{"formula": "Hf2ZnC", "sg": "Cmcm", "xc": "Ziman's formula (on r²SCAN's electron-phonon coupling, with PBEsol's spin-orbit correction)", "rise of the phonon-limited resistivity with temperature at 300 K in r2SCAN, with any correction for spin-orbit coupling [% per K]": 0.384}
{"formula": "W (tungsten)", "xc": "Ziman's formula (on r²SCAN's electron-phonon coupling, with PBEsol's spin-orbit correction)", "rise of the phonon-limited resistivity with temperature at 300 K in r2SCAN, with any correction for spin-orbit coupling [% per K]": 0.369}
{"formula": "hafnium tantalum nitride HfTa2N", "sg": "P4/nmm", "xc": "Ziman's formula (on r²SCAN's electron-phonon coupling, with PBEsol's spin-orbit correction)", "rise of the phonon-limited resistivity with temperature at 300 K in r2SCAN, with any correction for spin-orbit coupling [% per K]": 0.364}
{"formula": "LiSn2Te3", "sg": "Immm", "xc": "Ziman's formula (on r²SCAN's electron-phonon coupling, with PBEsol's spin-orbit correction)", "rise of the phonon-limited resistivity with temperature at 300 K in r2SCAN, with any correction for spin-orbit coupling [% per K]": 0.342}
{"formula": "Sr2PtGa intermetallic", "sg": "R3m", "xc": "Ziman's formula (on r²SCAN's electron-phonon coupling, with PBEsol's spin-orbit correction)", "rise of the phonon-limited resistivity with temperature at 300 K in r2SCAN, with any correction for spin-orbit coupling [% per K]": 0.344}
{"formula": "nickel tin arsenide Ni5SnAs2", "sg": "Immm", "xc": "Ziman's formula (on r²SCAN's electron-phonon coupling, with PBEsol's spin-orbit correction)", "rise of the phonon-limited resistivity with temperature at 300 K in r2SCAN, with any correction for spin-orbit coupling [% per K]": 0.357}
{"formula": "Rh6Sn3B2Bi2", "sg": "P-62m", "xc": "Ziman's formula (on r²SCAN's electron-phonon coupling, with PBEsol's spin-orbit correction)", "rise of the phonon-limited resistivity with temperature at 300 K in r2SCAN, with any correction for spin-orbit coupling [% per K]": 0.363}
{"formula": "tantalum gallium silicide Ta3GaSi", "sg": "Pmc21", "case": "spin-orbit: if heavy", "xc": "Ziman's formula (on r²SCAN's electron-phonon coupling, with PBEsol's spin-orbit correction)", "rise of the phonon-limited resistivity with temperature at 300 K in r2SCAN, with any correction for spin-orbit coupling [% per K]": 0.364}
{"formula": "Hf3ZrBN3", "sg": "R3m", "case": "spin-orbit: if heavy", "xc": "Ziman's formula (on r²SCAN's electron-phonon coupling, with PBEsol's spin-orbit correction)", "rise of the phonon-limited resistivity with temperature at 300 K in r2SCAN, with any correction for spin-orbit coupling [% per K]": 0.413}
{"formula": "CaHf3N4", "sg": "Pm-3m", "case": "spin-orbit: if heavy", "xc": "Ziman's formula (on r²SCAN's electron-phonon coupling, with PBEsol's spin-orbit correction)", "rise of the phonon-limited resistivity with temperature at 300 K in r2SCAN, with any correction for spin-orbit coupling [% per K]": 0.421}
{"formula": "PdTeSe", "sg": "P3m1", "xc": "Ziman's formula (on r²SCAN's electron-phonon coupling, with PBEsol's spin-orbit correction)", "rise of the phonon-limited resistivity with temperature at 300 K in r2SCAN, with any correction for spin-orbit coupling [% per K]": 0.349}
{"formula": "Mg2Pt", "sg": "I4/mcm", "xc": "Ziman's formula (on r²SCAN's electron-phonon coupling, with PBEsol's spin-orbit correction)", "rise of the phonon-limited resistivity with temperature at 300 K in r2SCAN, with any correction for spin-orbit coupling [% per K]": 0.368}